DFT results

Ta4CrC5 (R-3m), -1% biaxial strain parallel to (10-10) by DFT-PBEsol -> near-Fermi-level density of states (DOS, window half-width ≈ 0.2 eV) 0.363 states/eV per atom, spin polarisation in the vicinity of the Fermi level 15.72 %, maximum atom-resolved spin moment 1.676 μB, E_strained − E_unstrained 4.379 meV atom⁻¹, average of the two in-plane principal stresses (tension taken as positive) -6.660 GPa
Sc2LuAlO6 (P-6m2), +3% axial strain in the [0001] direction by DFT-PBEsol -> E_strained − E_unstrained 6.355 meV atom⁻¹, stress along the uniaxial loading direction (positive for tension) 5.989 GPa
monoclinic sodium nickel dioxide by DFT-HSE06 (remark: not the ground state) -> theoretical band-gap energy 2.2 eV
LaBiAl2O6 (I-42m) by DFT-PBE -> V/N 11 Å^3/atom